Simulation summary

compound; symmetry; functional; result
orthorhombic Li4K2SbAs; Pmm2; DFT-HSE06; "onset of strong absorption (10 per μm) 2.716 eV; reflectance at 589 nm 22.51 %; refractive index at 589 nm 2.802; extinction coefficient at 589 nm 0.093; refractive index at 193 nm 1.001; extinction coefficient at 193 nm 1.625"
cubic scandium aluminum oxide (Sc6Al2O); Fm-3m; DFT-r2SCAN; lowest optical phonon at the zone centre (negative if imaginary) 102.0 cm⁻¹
orthorhombic PbSnIn2Au8Sb4; Cmmm; DFT-r2SCAN; volume 23.4 Å³/atom
rhombohedral potassium cadmium arsenide (K4CdAs2); R-3m; BLYP+D3(BJ); "hole mass (harmonic mean over directions) 1.884 m_e; shear modulus (Hill average) 8.29 GPa; Young's modulus (Hill average) 21.73 GPa; elastic constant C11 33.65 GPa; elastic constant C12 11.57 GPa"